Computed values

Within DFT-r2SCAN, NbNiSi$_{3}$ (Cmmm) is found to have a density of states within about 0.2 eV of the Fermi level of 0.474 states/eV per atom.
Within DFT-HSE06, KCrF$_{6}$ (R$\bar{3}$) (spins up-up-down) is found to have a largest spin moment on one atom of 0.858 μB and an energy relative to the parallel start of 0.032 meV per Cr atom.
Within optB88-vdW, LiHSe (Cc) is found to have a formation energy of -0.7 eV per atom.
Within r2SCAN+D3(BJ), C10H12As2O4 (P-1) (remark: doubtful) is found to have a lattice constant c of 8.537 Å.
HfVS2Se2 (P-3m1) was studied in DFT-HSE06, where its largest spin moment on one atom equals 1.377 μB.
Within M06-SX, ZnSnAsP (I2$_{1}$2$_{1}$2$_{1}$) (+2.4% uniaxial strain along [100]) is found to have a calculated band gap of 1.2 eV.
Within r2SCAN+rVV10, KNaTa$_{2}$O$_{6}$ (Amm2) is found to have a volume of 12 Å³ per atom.
Within HISS, In3As2Sb (Immm) (+3% biaxial strain in the (001) plane, other dimensions held) is found to have a density of states within about 0.2 eV of the Fermi level of 0.481 states/eV per atom, an energy relative to the unstrained cell of 19.04 meV/atom and a mean in-plane stress, positive in tension of 3.818 GPa.